Simulation summary

Formula  Theory  Result
adatom of F on the S face of free-standing Janus 2H-WSSe monolayer  dielectric-dependent range-separated hybrid r2SCAN  preferred charge state when the Fermi level lies at the middle of the band gap 0.00 e; highest accessible stable charge state q 1 e; minimum stable charge state -1 e
NO group replacing one S atom in a suspended 1T-HfS₂ monolayer  rev-vdW-DF2  preferred charge state when the Fermi level lies at the middle of the band gap -1 e